Simulation summary

formula; case; method; remark; electric quadrupole interaction constant C_Q(⁶⁷Zn) [MHz]; EFG tensor asymmetry
non-crystalline Ga-Zn oxide of metal composition Ga:Zn = 1:5; "Zn atom (neighbours O at 1.96, 1.97 and 2.15 Å; H at 1.65 Å; nearest metal Zn at 2.80 Å; 1.65 Å from the defect) at an O vacancy holding one H (charge -1; as H on metal; the missing O was bonded to 4 Zn; nearest metals Zn at 1.6 Å, Zn at 1.8 Å, Zn at 2.1 Å, Zn at 2.3 Å and Zn at 3.1 Å)"; HSE06 on r²SCAN geometries; "such values missed their lab check; a learned potential made the glass; it may ionize in a larger cell; metals trap two of the electrons, and in HSE06 such forms are almost never as stable as charge +1"; 25.5; 0.74